Calculated properties

Task: estimate the r2SCAN result for tetragonal Ni-Pd-Zn compound Ni₂Pd₉Zn (space group #123).
Answer: resistivity times mean free path along worst axis 10.1 ×10⁻¹⁶ Ω m² and spin polarisation of current 29 %

Task: estimate the r2SCAN with HSE06 band edges result for Cl on O's site in ilmenite-type LiNbO3 (space group R-3) (in the growth that favours it most).
Answer: formation energy with Fermi level at valence band top (charge +1) -2.33 eV, formation energy with Fermi level at valence band top (charge 0) 1.80 eV and formation energy with Fermi level at valence band top (charge -1) 6.56 eV

Q: What does r2SCAN+rVV10 give for 1L SnSe₂ in contact with In (001)?
A: The change of vacuum level on adding the sheet is 1.067 eV.

Q: What does r2SCAN + spin-orbit coupling give for cubic barium calcium rhodium oxide (Ba₂CaRhO₆) (space group #225)?
A: The orbital moments (spins along c, Rh) is 0.011 μB, the orbital moments (spins along c, O) is 0.006 μB, the orbital moments (spins along a, Rh) is 0.012 μB and the orbital moments (spins along a, O) is 0.006 μB.

Q: What does r2SCAN+rVV10 give for monoclinic Al₃AsSe₃ (space group #8)?
A: The rms displacement along one axis at 0 K (Al) is 0.053 Å, the rms displacement along one axis at 0 K (As) is 0.042 Å and the rms displacement along one axis at 0 K (Se) is 0.045 Å.

Q: What does r2SCAN+U shifted to the HSE06 gap give for Fe3Pa(BO3)4 (space group P1)?
A: The direct absorption at 589 nm is 8.9 per μm.

Q: What does r2SCAN give for the 193Ir Mössbauer spectrum of trigonal platinum aluminum iridium oxide (PtAlIrO₆) (space group #163)?
A: The quadrupole splitting (Ir) is 2.61 mm/s, the field gradient Vzz (Ir) is 16.9 ×10²¹ V/m² and the field gradient's asymmetry (Ir) is 0.00.

Task: estimate the r2SCAN result for monoclinic sodium mercury gallium fluoride (NaHg₂GaF₈) (space group #10).
Answer: quadrupole coupling size (Hg) 64.8 MHz and highest NQR line (Hg) 34.9 MHz

Q: What does r2SCAN give for the 193Ir Mössbauer spectrum of rhombohedral Ca-Ir-Al compound CaIr₆Al₁₂ (space group #166)?
A: The quadrupole splitting (Ir) is 1.51 mm/s, the field gradient Vzz (Ir) is 8.49 ×10²¹ V/m² and the field gradient's asymmetry (Ir) is 0.99.

Q: What does r2SCAN + spin-orbit coupling give for orthorhombic manganese scandium aluminum sulfide (MnScAlS₄) (space group #74)?
A: The orbital moments (spins along b, Mn) is 0.005 μB and the orbital moments (spins along c, Mn) is 0.005 μB.

Q: What does r2SCAN + spin-orbit coupling give for Li5MnBr8 (space group Cmmm)?
A: The orbital moments (spins along [−0.22 1 0], Mn) is 0.037 μB and the orbital moments (spins along c, Mn) is 0.025 μB.

Q: What does r2SCAN give for orthorhombic La-Ag-Zn compound La₅AgZn₂ (space group #72)?
A: The field gradient Vzz (Ag) is 8.09 ×10²¹ V/m² and the field gradient's asymmetry (Ag) is 0.12.